We ran LDA on r2SCAN+rVV10 geometries on a free-standing (001) film of 6 cation layers cut from polar orthorhombic (Pca21) Hf0.5Zr0.5O2 (polar axis c, Hf and Zr in alternate planes, with 1 × (Cl⁻ added on the positive face and H⁺ added on the negative face) per 26 Å² cell) (remark: not checked against measurements) and found that its γ_surf (mean of both faces, relative to the crystal and free HCl at 0 K) is 1.22 J/m2, its formation energy relative to monoclinic P21/c bulk and gas-phase HCl at 0 K is 379.6 meV per cation and its energy of the parent bulk crystal relative to the bulk monoclinic (P21/c) phase is 43.9 meV per cation.